| Formula | Symmetry | System | Theory | Remark | Result |
|---|---|---|---|---|---|
| Ru(0001)-mediated conversion of Ru(cyclo[C(CHCH₃)CHCHCHCHCH])(1,3-CHD)* to Ru(1,3-CHD)* and cyclo[C(CHCH₃)CHCHCHCHCH]* | - | chd: 1,3-cyclohexadiene | harmonic transition-state theory on r2SCAN+rVV10//rev-vdW-DF2 | the same calculation in rev-vdW-DF2 missed its lab check on barriers; an adsorbate's ring lies on the surface, and has nearly left its metal; the barrier may be too low, as DFT didn't follow the whole path | log10 of the forward rate constant in s⁻¹ at 200 °C 8.5; log10 of the forward rate constant in s⁻¹ at 300 °C 9.2; log10 of the forward rate constant in s⁻¹ at 400 °C 9.7 |
| monoclinic ZrO2 | P21/c | Cl on O's site next to Nb on Zr's site, charge -1, spin 1/2, on the O site with 3 Zr at a mean 2.09 Å, about C1 symmetry, nucleus: Zr with 7 O at 2.11 to 2.31 Å, 3.02 Å from the atom with the most spin | hybrid DFT (HSE06) | hardly checked against measurements for such a metal; the isotropic part is numerically unsure by about 3 MHz; the isotropic part lacks core polarization | smallest-magnitude principal value of the ⁹¹Zr hyperfine tensor -2.78 MHz; zirconium-91 principal hyperfine coupling (intermediate in magnitude) -7.94 MHz; ⁹¹Zr principal hyperfine coupling constant of largest magnitude -10.3 MHz |